Zn4MnHf5 [P4/mmm, tetragonal]; r²SCAN; K0: 133 GPa
Mn17Fe12 [I-43m]; r²SCAN; K0: 95 GPa